Calculations on the etch step Cl(g) → Cl (on the site's own Si), with the surface's Si-Si and Si-Si (the named bond) parted (the first reaction of Cl• near the Si-Si back bond of (*Si)2SiCl2; once the site has reacted with 1 Cl2) on Si(111) with one Cl on each top Si atom (1.15 nm² cell) with r2SCAN+rVV10 (remark: an adsorbed atom starts beneath the surface; includes the strain of a crowded layer) yield a zero-point energy correction to the activation barrier, relative to the adsorbed state of -0.01 eV.
With r2SCAN+rVV10 + harmonic transition-state theory on rescaled r2SCAN geometries and vibrations, we obtain for chlorine hopping between interstitial positions in Ru (ruthenium) (P6_3/mmc) (in the fastest direction, nearly isotropic, under 1 bar of Cl2, as if the solution stayed dilute and no compound formed) (remark: not checked against measurements; the small cell strains the interstitial, raising its energy; the small cell strains the saddle, raising its energy) a log₁₀[Φ/(atoms m⁻¹ s⁻¹)] at 100 °C of -86.4, a log₁₀[Φ/(atoms m⁻¹ s⁻¹)] at 400 °C of -40.1 and a log₁₀[Φ/(atoms m⁻¹ s⁻¹)] at 800 °C of -18.6.
With HSE06, we obtain for a palladium interstitial in monoclinic zirconia (P2_1/c) (remark: a lower state may be missing; a further charge may be stable; the carriers may be the host's own; a charge may not be stable; this method missed its lab check) a highest stable charge q of 4 e.
With r2SCAN, we obtain for an In atom (bonded to 6 O at 2.09 to 2.46 Å) in non-crystalline In-Ga oxide of metal composition In:Ga = 2:1 (defect-free, quenched sample 1) (remark: such values missed their lab check, which had only other elements; a learned potential made the glass) a C_Q(¹¹⁵In) of 278 MHz and a quadrupolar asymmetry parameter ηQ of 0.27.